| crystal | case | functional | remark | mean ICOHP per F-Hf bond, added F with 2 Hf neighbors [eV] | avg. F-Hf bond order from ICOBI, added F on 2 Hf |
|---|---|---|---|---|---|
| hydroxylated monoclinic HfO₂(001), with 7.6 bridging OH per nm², after replacing 7.6 OH per nm² by F | surface unit cell of 1.05 nm² | r2SCAN+rVV10 | from a provisional projection | -4.04 | 0.41 |